First-principles data

- IrNi7 (space group Fm-3m): optB88-vdW E_f 0.02 eV per atom
- Nb3 Pt1 Ru4 (space group #139): hybrid DFT (HSE06) (remark: doubtful: it includes the strain energy of another functional's geometry) E_f -0.39 eV per atom
- Al1 Pd1 Zr1 (space group #74): PET-MAD-S 1.6 (machine-learned potential) E_f -0.78 eV per atom
- Au4 Co3 Ir1 Te8 (space group #166): r²SCAN+rVV10 E_f -0.06 eV per atom
- Ti2RhAl2 (space group R3m): SevenNet-0 (machine-learned potential) E_f -0.45 eV per atom
- Br12 Os1 Se2 (space group #12): rVV10 E_f -0.44 eV per atom
- KHg2PSe4 (space group I222): WC (remark: doubtful: it includes the strain energy of another functional's geometry) E_f -0.33 eV per atom
- Sn6Ge7Si3 (space group Pm): DFT (r2SCAN) E_f 0.12 eV per atom